compound, space group, system, functional, remark, result
Ta₅WN₆, P-31m, -, DFT-PBEsol, doubtful: it includes the strain energy of another functional's geometry, formation energy from the elements -1.0 eV per atom
HfSiC2, R3m, +2.25% biaxial strain in the (0001) plane, DFT-PBE, without LO-TO splitting, highest-frequency Γ mode without LO–TO splitting 752 cm⁻¹